formula & system & functional & remark & quadrupole coupling C_Q of ¹⁷O [MHz] \\
\hline
glassy InGaZnO4 & O atom (bonded to 3 In and 1 Ga; 3.91 Å from the defect) at an O vacancy (charge +2; the missing O was bonded to 2 In and 1 Ga; nearest metals Ga at 2.1 Å, In at 2.5 Å, In at 2.5 Å, Ga at 2.6 Å and Ga at 3.3 Å) & HSE06 on r2SCAN geometries & such values missed their lab check; a learned potential made the glass & -1.63 \\